[transition-state theory on r2SCAN+rVV10] amorphous SiO2 with 4.1 OH per nm², reaction O-H* + SiH4 → O-SiH3* + H2, 1.45 nm² cell, gas at 10 Pa (remark: this method missed its lab check on sticking probabilities; one patch of a glass that a learned potential made; the slab has a lower form): log10 of the net turnover frequency in s⁻¹ at 150 °C, neglecting competing reactions = -12.0, log10 of the net turnover frequency in s⁻¹ at 250 °C, neglecting competing reactions = -9.5, log10 of the net turnover frequency in s⁻¹ at 350 °C, neglecting competing reactions = -7.8, log10 of the net turnover frequency in s⁻¹ at 450 °C, neglecting competing reactions = -6.6
[B2GP-PLYP-D3(BJ)//ωB97X-D3(BJ)] dissociative electron attachment to gas-phase PH2(CF3) yielding H⁻ and PH(CF3) (remark: not checked against measurements): 0 K thermochemical threshold energy = 2.90 eV
[HSE06 on r2SCAN+rVV10 geometries] monoclinic (P21/c) HfO2 with Mg on 3.12% of the cation sites and compensating vacancies on 1.56% of the O sites, clamped to the polar phase's (111) plane at 0% biaxial strain, in its own lowest orientation, one quasi-random Hf31MgO63 cell (remark: not checked against measurements; the monoclinic phase is strongly distorted): ΔE vs. polar Pca21 film = 9.7 meV per formula unit
[r2SCAN with semicore states] In-Ga-O in the amorphous phase (In:Ga at. ratio 1:5), O atom (bonded to 3 Ga at 1.86 to 2.18 Å), defect-free, melt-quenched sample 2 (remark: such values missed their lab check; a learned potential made the glass): ¹⁷O quadrupole coupling C_Q (eQV_zz/h) = 4.89 MHz